{"formula": "ZnNiRuO4", "sg": "P4122", "xc": "r2SCAN+U", "volumetric mass density [g/cm^3]": 6.43, "energy relative to competing phases [meV/atom]": 19}